DFT results

## free-standing (100) slab of tetragonal (P42/nmc) HfO2 with 8 cation layers, 3.6 × 3.6 × 5.2 Å cell setting, bare surfaces, lateral lattice parameters relaxed, areas from the unrelaxed slab
LDA on r2SCAN+rVV10 geometries results
remark: not checked against measurements; the film left that phase as it relaxed, and what it became depends on the search
surface excess energy per unit area relative to the parent crystal, averaged over both sides: 0.999 J m⁻²
total energy relative to the bulk m-phase (P21/c): 401.1 meV per cation
vacuum-level difference ΔE_vac between the two sides (absolute value): 0.00 eV

## S-site Sb in free-standing 1T-HfS2 single layer
HSE results
remark: such sites, shapes and spins missed their lab check
net spin magnetic moment (q = 0): 1 μB
nearest-neighbor Sb–Hf distance in charge state 0: 2.96 Å
Bader charge of the Sb atom in charge state 0: -0.66 e
net spin magnetic moment (q = -1): 0.0 μB
nearest-neighbor Sb–Hf distance in charge state -1: 2.84 Å
Bader charge of the Sb atom in charge state -1: -1.01 e

## gaseous IrCl(CO)3⁻, doublet, anion of: tricarbonylchloroiridium
ωB97X-D3(BJ) results
Hirshfeld charge q(Ir): -0.11 e
Hirshfeld charge q(Cl): -0.39 e
minimum Hirshfeld fragment charge of one carbonyl ligand: -0.17 e
highest net charge on an individual carbonyl ligand from Hirshfeld population analysis: -0.16 e
integrated spin density on the Ir atom (Hirshfeld partitioning): 0.20
integrated spin density on the Cl atom (Hirshfeld partitioning): 0.05

## hydroxyl-covered wurtzite-type ZnO(0001) bearing 5.6 bridge-bonded OH groups per square nanometer, O atom (in ClMoO2; bonded to Mo, and to Zn of the surface) of the adsorbed product of the step O-H* + MoO2Cl2 → O-MoO2Cl* + HCl, θ = 0.92 nm⁻²
r2SCAN ΔSCF on r2SCAN+rVV10 geometries results
remark: its lab check passed, but had no case like this; the slab has an unscreened polarization field; the slab's own field lowers the top's lines by roughly 0.2 eV against the substrate's; the product may have lower forms
initial-state component of the O 1s binding energy shift with respect to the substrate line: 0.39 eV

## the gas-phase reaction Si(CH3)2(N(CH3)2)2 + Si(OH)(OSiH3)3 → Si(OH)(CH3)2(N(CH3)2) + Si(OSiH3)3(N(CH3)2), second reactant: a molecular model of a lone silanol; surface modeled: silica
ωB97X-D3(BJ) results
length of the newly formed Si–O bond in the first product: 1.66 Å
Mayer bond order of the first product's new silicon–oxygen bond: 1.20
Si Hirshfeld charge (first product): 0.45 e
Si-N distance (new bond, second product): 1.69 Å
Mayer bond order (MBO) of the newly formed Si–N bond in the second product: 1.21
q(Si) (Hirshfeld, reaction site, second product): 0.57 e

## gaseous WFCl4, name: tetrachlorofluorotungsten
ωB97M-V//ωB97X-D3(BJ) results
remark: not checked against measurements
vertical ionization energy: 9.17 eV
adiabatic ionization energy (AIE): 8.83 eV
vertical electron affinity: 3.07 eV
adiabatic electron affinity EA_ad: 3.38 eV
first VDE of the corresponding monoanion: 3.69 eV

## SiO2 (silica) [#152], trigonal α-quartz lattice, (01-11)[-12-1-3] shear loading, other strains unconstrained
r²SCAN results
remark: the indices depend on the axes' setting, which may be turned 180° about c from the usual one
relative change in shear-plane spacing at 21% shear strain: -1.6 %
relative change in shear-plane spacing at 24.5% shear strain: -2.2 %
relative change in shear-plane spacing at 28% shear strain: -2.6 %
relative change in shear-plane spacing at 31.5% shear strain: -3.1 %
relative change in shear-plane spacing at 35% shear strain: -3.7 %
relative change in shear-plane spacing at 38.5% shear strain: -4.4 %

## WBr4 adsorbed on W(110)
optB88-vdW//rev-vdW-DF2 results
remark: the same calculation in rev-vdW-DF2 missed its lab check on binding energies; some starts fell apart, so it may be short-lived
ΔG of adsorption at 200 °C and a pressure of 10 Pa, harmonic adsorbate model: -4.20 eV
ΔG of adsorption at 300 °C and a pressure of 10 Pa, harmonic adsorbate model: -3.90 eV
ΔG of adsorption at 400 °C and a pressure of 10 Pa, harmonic adsorbate model: -3.61 eV

## gaseous MoCp(allyl)⁻, anion of: (allyl)(cyclopentadienyl)molybdenum
ωB97M-V//ωB97X-D3(BJ) results
remark: a ground state's spin is unsure
spin multiplicity of the lowest electronic state: 2

## fragmentation of surface-bound Al(CH3CH(CH2)CH3)F2 into AlF2 and CH3CH(CH2)CH3 adsorbates on the aluminum-terminated (100) facet of RuAl
optB88-vdW//rev-vdW-DF2 results
remark: the same calculation in rev-vdW-DF2 missed its lab check
forward barrier Ea,fwd, referenced to the adsorbed reactant: 1.09 eV
Ea,app (from the gas-phase reactant): -1.60 eV

## the aqueous reaction HF + H11N7Si4 (SMILES N[Si]12N[SiH]3N[SiH](N[SiH](N3)N1)N2) → H12FN7Si4 (SMILES N[SiH]1N[SiH]2N[SiH](N1)N[Si](N)(F)N2), undissociated molecules at 1 mol/L in pure water, no explicit solvent
r2SCAN-D4/SMD//B3LYP-D4 results
remark: checked against only a few measurements; the continuum hydrates HF too weakly
reaction free energy at 25 °C: -141.2 kJ mol⁻¹

## bare Pt(111), one impact of a neutral 4 eV Xe atom, incident at 45° from the normal, on a line that passes 1.37 Å from Pt at the top and 0.74 Å from Pt at the top, slab at 0 K, depths below the host's highest atom, negative above it
r2SCAN molecular dynamics results
remark: one trajectory, not a mean
Ek(slab) after 142.3 fs: 0.32 eV
Ek(slab) after 172.3 fs: 0.87 eV
Ek(slab) after 244.3 fs: 0.53 eV
Ek(slab) after 280.3 fs: 0.56 eV
Ek(slab) after 316.3 fs: 0.72 eV
Ek(slab) after 388.3 fs: 0.68 eV

## amorphous Al2O3 with 7.2 OH per nm², inhibitor layer of bis(dimethylamino)dimethylsilane (bound by SiMe2(NMe2)2 + H* → SiC4H12N* + C2H7N), 1.11 nm² cell
rev-vdW-DF2//r2SCAN+rVV10 results
remark: r2SCAN+rVV10 missed its lab check on layers' densities and losses; one patch of a glass that a learned potential made; the full layer is bonded otherwise than a lone molecule; the slab has a lower form
saturation uptake per unit area, until sites run out or further molecules gain over 0.6 eV less than the first: 1.8 molecules per nm²

## amorphous InGaZnO4, O atom (neighbours Ga at 1.92 Å (which has 4 O), Ga at 1.94 Å (4 O), Zn at 1.99 Å (5 O), In at 2.28 Å (6 O); 2.47 Å from the defect) at an O vacancy (charge +2; the missing O was bonded to 2 In and 1 Ga; nearest metals Ga at 2.4 Å, In at 2.5 Å, In at 2.5 Å, Ga at 3.0 Å and Zn at 3.1 Å), 1 eV broadening, energy scale calibrated to ZnO's measured peak
LAK with a full core hole on r2SCAN geometries results
remark: not checked against measurements; a learned potential made the glass
O K-edge σ_abs at peak 1 of 3: 1.49 Mb
absolute height of the 2nd of 3 peaks in the oxygen K-edge absorption spectrum: 0.63 Mb
O K-edge XANES peak cross-section (peak 3 of 3): 0.45 Mb

## wurtzite Al0.75Sc0.25N with O on 6.25% of the anion sites and compensating vacancies on 2.08% of the cation sites, (0001) film at +1% biaxial strain, one quasi-random Al35Sc12N45O3 cell
r²SCAN results
remark: the same calculation in r2SCAN+rVV10 missed its lab check
high-frequency dielectric constant perpendicular to the c axis: 4.66
εzz^∞ (z ∥ c): 4.82

## Cu [Fm-3m], cleavage through a sheet of Sb on Cu sites in the (100) plane, 3.92 Sb per nm² or 1 per 4 primitive cells of the plane, neutral cell, cut between atomic planes 1.79 Å apart, with Sb on the relaxed surface after cleaving
r²SCAN results
net Bader charge of antimony: 0.00 e
minimum Sb-Cu distance: 2.597 Å
height of antimony relative to the outermost substrate atom: 0.60 Å

## Bi single atom + V_Se(top) in free-standing InSe monolayer
RPBE on r2SCAN+rVV10 geometries results
remark: the same calculation in r2SCAN+rVV10 missed its lab check; the path crosses beside the opening; may not be converged
penetration transition-state energy vs. free atom: 1.25 eV
transition-state energy for passing through the sheet, relative to an adatom on the pristine sheet: 1.20 eV

## OH-covered Cu2O(100) (5.6 bridging OH per nm²), a model for native Cu oxide, reaction O-H* + AlMe3 → O-AlMe2* + CH4 (AlMe3 = trimethylaluminium), 1.43 nm² surface unit cell, gas-phase pressure of 10 Pa
transition-state theory on r2SCAN+rVV10 results
remark: not checked against measurements
Arrhenius activation energy of the gaseous product's desorption step, 250 °C: 0.19 eV
lg(A/s⁻¹), desorption of the gaseous product, T = 250 °C: 12.9
log10 of the first-order rate constant for desorption of the gaseous product in s⁻¹ at 250 °C: 11.1

## H-covered Si(001)-2×1, band of the scissor of SiH2 bonded to two Si (2 modes per cell) at the reacting site before the step H* + H* → H2(g) (with one atom from each of two neighbouring top atoms that aren't dimerised (SiH-H and SiH-H); each site atom also has an outer H), 2.4 nm² cell
r2SCAN+rVV10 results
remark: not checked against measurements; this method's intensities are noisy on Si and Ge, and weak ones by twofold or more
IR intensity per cell from the dynamic dipole normal to the surface: 25 km/mol

## rutile TiO2, (101) film strained 25% of the way to the lattice of MoO2, space group P1, the ideal rutile cell's axes, single domain at 0 K and fixed strain
GGA-PBEsol results
remark: the same calculation in r2SCAN+rVV10 missed its lab check; its symmetry isn't settled; r2SCAN+rVV10 missed a lab check of how strain shifts anatase's soft mode; undoped rutile TiO2 comes out much too soft
field-induced polarization perpendicular to the film at 1 MV/cm, for the softer field polarity: 35.65 μC/cm²
capacitive energy density at 1 MV/cm (E ⊥ film plane, softer bias direction): 11.98 J/cm³

## adsorbed nickel cluster of 2 atoms on clean InP(110), lowest-energy configuration found, surface reaction allowed
r2SCAN+rVV10 results
remark: this method missed its lab check; an atom lies within the surface; it reacts with the surface, and a lower structure may well be missing
Eb = [n E_adatom/slab − E_cluster/slab − (n − 1) E_slab]/n: 0.60 eV
energy per atom relative to the bulk metal: 0.56 eV
binding energy per atom relative to free atoms (positive = bound): 4.28 eV

## the reaction CH3N(CH3)CH2CN(CH3)CH3* → CH3N(CH2)CH2CN(CH3)CH3* + H* on Ni(111)
optB88-vdW//rev-vdW-DF2 results
remark: the same calculation in rev-vdW-DF2 missed its lab check
forward barrier Ea,fwd, referenced to the adsorbed reactant: 0.86 eV

## the Σ3 (112)[1-10] symmetric tilt grain boundary in fcc Ag
r²SCAN results
remark: not checked against measurements
bulk work of separation W_sep for the same planes as the GB: 2.08 J m⁻²

## HfO2:Ca (Pca2₁, 6.25% cation-site substitution, 3.12% of O sites vacant for charge balance), (001) layer strained biaxially by +2%, random alloy modelled by a single Hf30Ca2O62 SQS, no domain walls, long axis as 1 and polarization direction as 3, fluorite taken as the nonpolar reference
r²SCAN results
remark: not checked against measurements
stiffness coefficient C11: 201 GPa
stiffness coefficient C22: 340 GPa
stiffness coefficient C33: 344 GPa
stiffness coefficient C23: 100 GPa
stiffness coefficient C13: 55 GPa
stiffness coefficient C12: 54 GPa

## Sc-substituted wurtzite GaN (8.33% cation-site substitution), (0001) thin film under -3% biaxial strain, one quasirandom Ga44Sc4N48 supercell
GGA-PBEsol results
remark: not checked against measurements
longitudinal wave velocity along the c axis at constant electric displacement: 8.14 km/s

## a-InZnO (In:Zn = 1:5), O atom (bonded to 1 In and 3 Zn; 3.78 Å from the defect) at an O vacancy holding one H (charge +1; as H on metal; the missing O was bonded to 4 Zn; nearest metals Zn at 2.0 Å, Zn at 2.1 Å, Zn at 2.2 Å, Zn at 2.6 Å and Zn at 3.6 Å)
r²SCAN results
remark: such values missed their lab check; a learned potential made the glass; includes a lasting rearrangement of the glass
¹⁷O QCC (C_Q): -2.28 MHz
electric field gradient asymmetry parameter: 0.77

## Sn at the Σ13(510)[001] symmetric tilt GB in bcc Mo, sitting substitutionally on Mo positions, solute excess counted as 3.95 solute atoms per nm²
r2SCAN + Landauer transport results
remark: this method missed its lab check on pure metals' clean boundaries; may not be converged
solute-induced increase in specific grain boundary resistance: 0.394 fΩ m²
specific resistance: 0.982 fΩ m²
electron reflection coefficient R (mean): 54.8 %
ballistic Landauer conductance per unit area: 0.5582 ×10¹⁵ S/m²

## AlN(10-10), with one OH on each top Al and one H on each top N, after adsorbing 4.3 HF per nm², in-plane supercell area: 0.93 nm2
rev-vdW-DF2//r2SCAN+rVV10 results
remark: a rebuilt layer, which a real surface needn't reach; the starting surface has a lower form
vacuum level shift relative to the unmodified surface, referenced to the electrostatic potential deep in the slab: -1.22 eV

## a 6-atom Sb cluster on bare β-Mo2N(001), lowest form found, unreacted with the surface
r2SCAN+rVV10 results
remark: this method missed its lab check; a much lower form may have been missed; the slab's magnetism may be an artefact
energy required to detach a single atom from the cluster onto the bare surface as an isolated adatom: 0.76 eV

## diamond (Fd-3m) with B on 1.56% of the C sites (2.8×10²¹ cm⁻³), periodic array of neutral dopants, at the undoped r2SCAN lattice, no spin-orbit coupling
LAK on r2SCAN geometries results
remark: not checked against measurements
VBM shift upon doping, with host-core alignment: 0.259 eV
spectral weight retained by the valence band edge: 95 %
B character of the VBM: 4.2 %
CBM energy of the doped crystal relative to the pristine CBM, after alignment at the host cores: 0.127 eV
retained spectral weight at the conduction band minimum (CBM): 98 %
B-projected weight of the conduction-band edge: 0.8 %

## Zn at the coincidence interface of Ru(0001) with β-Si3N4(0001), substituting on the most compressed Ru site, one solute atom per 1.58 nm², matched at 25:3 surface cells, rotated by 30°, Si3N4 strained by 2.6% and 2.6%
r²SCAN results
remark: not checked against measurements; an idealized interface, with no sites tried inside the Si3N4
segregation energy ΔE_seg from a bulk Ru substitutional site (negative if bound): -0.17 eV

## free-standing (010) slab of monoclinic (P21/c) Hf0.5Zr0.5O2 with 6 cation layers, alternately stacked Hf and Zr planes, NH replacing O at a coverage of 2 per 27 Å² cell on each face
r2SCAN+rVV10 results
remark: the same calculation in HSE06 missed its lab check; sensitive to the arrangement of H; the k-mesh can miss a band edge
mean bulk-based ionization potential (IP) of the top and bottom surfaces: 5.83 eV